crystal  case  method  remark  Bader charge on Hf [e]  net Bader charge of all ligands [e]  displacement of the Hf atom away from the surface [angstrom]  shortest Hf-surface bond distance, d_min [angstrom]  remaining surface coordination of the Hf atom, ligands excluded
fluorinated (-111)-oriented slab of monoclinic HfO2 with 18.3 × 10¹⁴ fluorine atoms per cm²  top Hf atom (originally bonded to already come out onto the surface, 6.3 Å from its site, and has 6 F) carrying 1 CH3 (the surface has 1 F fewer), in a rebuilt form of the surface, 1.31 nm² cell  r2SCAN+rVV10  the surface has many rebuilt forms, and lower ones may exist; the surface is metastable, as it has a lower form  2.72  -0.53  0.05  2.18  3